Computed values

## Ba-Zn-Ga compound Ba2ZnGa5 (#63)
DFT-r2SCAN results
volume-specific absorption cross-section σ_abs/V of a small sphere in H₂O (400–700 nm): 13 μm²/μm³
volume-specific absorption cross-section σ_abs/V of a small sphere in H₂O (700–1350 nm): 4.5 μm²/μm³

## Lu-Ni-Sn compound LuNi4Sn (#216)
DFT-r2SCAN results
volume-specific absorption cross-section σ_abs/V of a small sphere in H₂O (400–700 nm): 14 μm²/μm³
volume-specific absorption cross-section σ_abs/V of a small sphere in H₂O (700–1350 nm): 6.4 μm²/μm³

## SrCaCuGa (Amm2)
DFT-r2SCAN results
volume-specific absorption cross-section σ_abs/V of a small sphere in H₂O (400–700 nm): 34 μm²/μm³
volume-specific absorption cross-section σ_abs/V of a small sphere in H₂O (700–1350 nm): 6.5 μm²/μm³

## Y-Cu compound Y2Cu (#62)
DFT-r2SCAN results
volume-specific absorption cross-section σ_abs/V of a small sphere in H₂O (400–700 nm): 20 μm²/μm³
volume-specific absorption cross-section σ_abs/V of a small sphere in H₂O (700–1350 nm): 5.6 μm²/μm³

## lithium silver germanide (LiAg2Ge) (#225)
DFT-r2SCAN results
volume-specific absorption cross-section σ_abs/V of a small sphere in H₂O (400–700 nm): 25 μm²/μm³
volume-specific absorption cross-section σ_abs/V of a small sphere in H₂O (700–1350 nm): 3.8 μm²/μm³

## Ta-Mn-Fe compound Ta5MnFe4 (#123)
DFT-r2SCAN results
volume-specific absorption cross-section σ_abs/V of a small sphere in H₂O (400–700 nm): 9.4 μm²/μm³
volume-specific absorption cross-section σ_abs/V of a small sphere in H₂O (700–1350 nm): 4.5 μm²/μm³

## barium hafnium copper phosphide (BaHf2CuP4) (#63)
DFT-r2SCAN results
volume-specific absorption cross-section σ_abs/V of a small sphere in H₂O (400–700 nm): 14 μm²/μm³
volume-specific absorption cross-section σ_abs/V of a small sphere in H₂O (700–1350 nm): 5.8 μm²/μm³

## Y-Cu-Zn compound YCu4Zn (#216)
DFT-r2SCAN results
volume-specific absorption cross-section σ_abs/V of a small sphere in H₂O (400–700 nm): 17 μm²/μm³
volume-specific absorption cross-section σ_abs/V of a small sphere in H₂O (700–1350 nm): 4.5 μm²/μm³

## Sr-Au-Sn compound Sr2AuSn6 (#38)
DFT-r2SCAN results
volume-specific absorption cross-section σ_abs/V of a small sphere in H₂O (400–700 nm): 20 μm²/μm³
volume-specific absorption cross-section σ_abs/V of a small sphere in H₂O (700–1350 nm): 3.8 μm²/μm³

## γ-Zn8Au5
DFT-r2SCAN results
volume-specific absorption cross-section σ_abs/V of a small sphere in H₂O (400–700 nm): 10 μm²/μm³
volume-specific absorption cross-section σ_abs/V of a small sphere in H₂O (700–1350 nm): 2.7 μm²/μm³

## AuAg2SiSe4 (#121)
r2SCAN+rVV10 results
volume-specific absorption cross-section σ_abs/V of a small sphere in H₂O (400–700 nm): 8.9 μm²/μm³
volume-specific absorption cross-section σ_abs/V of a small sphere in H₂O (700–1350 nm): 11 μm²/μm³

## Mg-Zn-Ga compound Mg4Zn3Ga (#166)
DFT-r2SCAN results
volume-specific absorption cross-section σ_abs/V of a small sphere in H₂O (400–700 nm): 9.5 μm²/μm³
volume-specific absorption cross-section σ_abs/V of a small sphere in H₂O (700–1350 nm): 0.84 μm²/μm³

## Er-Ni-Al compound Er2Ni2Al (#71)
DFT-r2SCAN results
volume-specific absorption cross-section σ_abs/V of a small sphere in H₂O (400–700 nm): 19 μm²/μm³
volume-specific absorption cross-section σ_abs/V of a small sphere in H₂O (700–1350 nm): 5.4 μm²/μm³

## Ba-Ag-In compound Ba5Ag4In (#123)
DFT-r2SCAN results
volume-specific absorption cross-section σ_abs/V of a small sphere in H₂O (400–700 nm): 24 μm²/μm³
volume-specific absorption cross-section σ_abs/V of a small sphere in H₂O (700–1350 nm): 14 μm²/μm³

## CaRuP (P4/nmm)
DFT-r2SCAN results
volume-specific absorption cross-section σ_abs/V of a small sphere in H₂O (400–700 nm): 18 μm²/μm³
volume-specific absorption cross-section σ_abs/V of a small sphere in H₂O (700–1350 nm): 6.7 μm²/μm³

## rhodium oxide (RhO2) (#136)
DFT-r2SCAN results
volume-specific absorption cross-section σ_abs/V of a small sphere in H₂O (400–700 nm): 11 μm²/μm³
volume-specific absorption cross-section σ_abs/V of a small sphere in H₂O (700–1350 nm): 12 μm²/μm³

## Sc-Rh-Ga compound ScRh6Ga5 (#65)
DFT-r2SCAN results
volume-specific absorption cross-section σ_abs/V of a small sphere in H₂O (400–700 nm): 13 μm²/μm³
volume-specific absorption cross-section σ_abs/V of a small sphere in H₂O (700–1350 nm): 6.1 μm²/μm³

## Ta-Rh-Sn compound Ta6RhSn (#200)
DFT-r2SCAN results
volume-specific absorption cross-section σ_abs/V of a small sphere in H₂O (400–700 nm): 12 μm²/μm³
volume-specific absorption cross-section σ_abs/V of a small sphere in H₂O (700–1350 nm): 2.8 μm²/μm³

## CoPdZn2 (P4/mmm)
DFT-r2SCAN results
volume-specific absorption cross-section σ_abs/V of a small sphere in H₂O (400–700 nm): 22 μm²/μm³
volume-specific absorption cross-section σ_abs/V of a small sphere in H₂O (700–1350 nm): 6.2 μm²/μm³

## calcium silver germanide (CaAg2Ge) (#36)
DFT-r2SCAN results
volume-specific absorption cross-section σ_abs/V of a small sphere in H₂O (400–700 nm): 15 μm²/μm³
volume-specific absorption cross-section σ_abs/V of a small sphere in H₂O (700–1350 nm): 3.9 μm²/μm³

## MgZr2TiC (P4/mmm)
DFT-r2SCAN results
volume-specific absorption cross-section σ_abs/V of a small sphere in H₂O (400–700 nm): 14 μm²/μm³
volume-specific absorption cross-section σ_abs/V of a small sphere in H₂O (700–1350 nm): 5.2 μm²/μm³

## Pt-Cu-Au compound PtCuAu (#107)
DFT-r2SCAN results
volume-specific absorption cross-section σ_abs/V of a small sphere in H₂O (400–700 nm): 19 μm²/μm³
volume-specific absorption cross-section σ_abs/V of a small sphere in H₂O (700–1350 nm): 4.6 μm²/μm³

## Ca-Rh-Ag compound Ca2RhAg (#225)
DFT-r2SCAN results
volume-specific absorption cross-section σ_abs/V of a small sphere in H₂O (400–700 nm): 33 μm²/μm³
volume-specific absorption cross-section σ_abs/V of a small sphere in H₂O (700–1350 nm): 4.4 μm²/μm³

## Fe2Ni3 (C2/m)
DFT-r2SCAN results
volume-specific absorption cross-section σ_abs/V of a small sphere in H₂O (400–700 nm): 13 μm²/μm³
volume-specific absorption cross-section σ_abs/V of a small sphere in H₂O (700–1350 nm): 4.6 μm²/μm³